formula & system & theory & remark & electronic energy of the product complex relative to the separated reactants [kJ/mol] \\
\hline
water-induced Si–O bond scission in aqueous SiF3-OSiF3 (a molecular model of SiO2) & associative mechanism, in pure water, 3 extra water molecules treated explicitly & ωB97M-V/SMD//B3LYP-D4 & this method missed its lab check & -60.0 \\
aqueous cleavage of the Si-Si bond of Si(NH2)3-SiH3 (a cluster model of silicon-rich nitride) by HF & 1 M etchant, 3 more waters treated explicitly, associative channel & ωB97M-V/SMD//B3LYP-D4 & this method missed its lab check & -223.9 \\
Si-O bond breaking by H2SO4(aq) in SiO2 modeled as a Si(OH)2F-OSi(OH)3 cluster & 3 extra explicit H2O, [preassociated etchant] = 1 M, associative mechanism & ωB97M-V/SMD//B3LYP-D4 & this method missed its lab check & -37.4 \\
H3O⁺-assisted hydrolysis of Si(NH2)3–N(CH3)2 (a cluster mimicking SiCN) at the Si–N bond in water & 1 M etchant, 3 more waters treated explicitly, associative channel & ωB97M-V/SMD//B3LYP-D4 & this method missed its lab check & -230.2 \\
aqueous cleavage of the Si-Si bond of SiH3-SiH3 (a cluster model of silicon) by water (helped by NH3) & 1 M etchant, 3 more waters treated explicitly, associative channel & ωB97M-V/SMD//B3LYP-D4 & this method missed its lab check & -95.6 \\
OH⁻ attack on a SiH(GeH3)(OH)-GeH3 cluster representing SiGe with Si–Ge bond rupture in aqueous medium & 1 M etchant, 3 more waters treated explicitly, associative channel & ωB97M-V/SMD//B3LYP-D4 & this method missed its lab check & -152.9 \\
the aqueous cleavage of the Si-Si bond of Si(OH)3-SiH3 (a cluster model of silicon) by OH⁻ & 6 further explicit waters, etchant at 1 mol/L, associative path & ωB97M-V/SMD//B3LYP-D4 & this method missed its lab check & -191.3 \\
HF2⁻ attack on a Si(OH)3-NHBH2 cluster representing SiBN with Si–N bond rupture in aqueous medium & 1 M etchant, 3 more waters treated explicitly, associative channel & ωB97M-V/SMD//B3LYP-D4 & this method missed its lab check & -110.0 \\
aqueous cleavage of the Sn-O bond of Sn(OH)3-OZn(OH)(H2O)2 (a cluster model of an oxide of In, Ga, Zn or Sn, such as IGZO or ITO) by HF with H3O⁺ & pathway with the new ligand coordinating to the metal first, 3 additional explicit waters, preformed etchant complex at 1 mol/L & ωB97M-V/SMD//B3LYP-D4 & this method missed its lab check; includes the metal's uptake of water; the metal may hold too few waters; forms with a further bridge, which can be much lower, were left out & -243.1 \\
reaction in which HF, acting with the H3O⁺ cation, splits the Al–O bond of Al(OH)2(H2O)–OSi(OH)3 (a cluster model of aluminum silicate) in water & pathway with the new ligand coordinating to the metal first, 3 additional explicit waters, preformed etchant complex at 1 mol/L & ωB97M-V/SMD//B3LYP-D4 & this method missed its lab check; includes the metal's uptake of water; the metal may hold too few waters; forms with a further bridge, which can be much lower, were left out & -131.5 \\
reaction SiF3-OSiH3 + HF + CH3COOH (aq, Si-O cleavage, SiO2 cluster model) & 3 extra explicit H2O, [preassociated etchant] = 1 M, associative mechanism & ωB97M-V/SMD//B3LYP-D4 & this method missed its lab check & -58.4 \\
splitting of Sn(OH)3-OSn(OH)3 (model cluster for SnO2) at its Sn–O bond by the HF2⁻ anion together with the NH4⁺ cation in aqueous medium & pathway with the new ligand coordinating to the metal first, 3 additional explicit waters, preformed etchant complex at 1 mol/L & ωB97M-V/SMD//B3LYP-D4 & this method missed its lab check; includes the metal's uptake of water; the metal may hold too few waters; forms with a further bridge, which can be much lower, were left out & -185.6 \\
the aqueous cleavage of the Ga-As bond of Ga(OH)2(H2O)-AsH2 (a cluster model of GaAs) by H3PO4 & 3 further explicit waters, etchant at 1 mol/L, a path on which the metal first binds the new group & ωB97M-V/SMD//B3LYP-D4 & this method missed its lab check; includes the metal's uptake of water; the metal may hold too few waters & -79.9 \\
Si-O bond breaking by HF(aq) in SiO2 modeled as a Si(OH)2F-OSi(OH)3 cluster & 1 M etchant, 3 more waters treated explicitly, associative channel & ωB97M-V/SMD//B3LYP-D4 & this method missed its lab check & -59.0 \\
the aqueous cleavage of the Si-N bond of Si(NH2)3-N(CH3)SiH3 (a cluster model of SiCN) by HF with H3O⁺ & 3 further explicit waters, etchant at 1 mol/L, its parts already together, associative path & ωB97M-V/SMD//B3LYP-D4 & this method missed its lab check & -301.0 \\
Ge–Ge bond-breaking reaction of N(CH3)4⁺/OH⁻ with Ge(GeH3)(OH)2-GeH3, a cluster model for germanium, in water & 3 extra explicit H2O, [preassociated etchant] = 1 M, associative mechanism & ωB97M-V/SMD//B3LYP-D4 & this method missed its lab check & -61.8 \\
the aqueous cleavage of the Si-Si bond of Si(SiH3)(OH)2-SiH3 (a cluster model of silicon) by F⁻ with NH4⁺ & 3 further explicit waters, etchant at 1 mol/L, its parts already together, associative path & ωB97M-V/SMD//B3LYP-D4 & this method missed its lab check & -145.8 \\
OH⁻ attack on a SiH(GeH3)F-GeH3 cluster representing SiGe with Si–Ge bond rupture in aqueous medium & 1 M etchant, 3 more waters treated explicitly, associative channel & ωB97M-V/SMD//B3LYP-D4 & this method missed its lab check & -161.8 \\
the aqueous cleavage of the Hf-O bond of Hf(OH)3-OSi(OH)3 (a cluster model of a silicate of Hf) by F⁻ & 3 further explicit waters, etchant at 1 mol/L, a path on which the metal first binds the new group & ωB97M-V/SMD//B3LYP-D4 & this method missed its lab check; includes the metal's uptake of water; the metal may hold too few waters; forms with a further bridge, which can be much lower, were left out & -142.1 \\
breaking of the Si-N bond by OH⁻(aq) in SiN_x modeled as the cluster Si(NH2)F2-NHSiH3 & 1 M etchant, 3 more waters treated explicitly, associative channel & ωB97M-V/SMD//B3LYP-D4 & this method missed its lab check & -144.2 \\
reaction Si(OH)3-OZr(OH)3 + HF2⁻ (aqueous Si–O cleavage, Zr silicate cluster model) & 1 M etchant, 3 more waters treated explicitly, associative channel & ωB97M-V/SMD//B3LYP-D4 & this method missed its lab check; includes the metal's uptake of water; the metal may hold too few waters; forms with a further bridge, which can be much lower, were left out & -127.0 \\
breaking of the Si-N bond by HF2⁻(aq) in SiN_x modeled as the cluster Si(NH2)2F-NHSiH3 & 1 further explicit water, etchant at 1 mol/L, associative path & ωB97M-V/SMD//B3LYP-D4 & this method missed its lab check; with so few waters the separated reactants lie too high, so the etchant seems too reactive & -110.6 \\
the aqueous cleavage of the Si-N bond of Si(NH2)(OH)2-NH2 (a cluster model of silicon nitride) by OH⁻ & 3 further explicit waters, etchant at 1 mol/L, associative path & ωB97M-V/SMD//B3LYP-D4 & this method missed its lab check & -118.3 \\
Si-N bond breaking by H2O (H3PO4-assisted, aqueous, Si3N4 cluster model Si(OH)3-NH2) & 1 M etchant, 3 more waters treated explicitly, associative channel & ωB97M-V/SMD//B3LYP-D4 & this method missed its lab check & -135.2 \\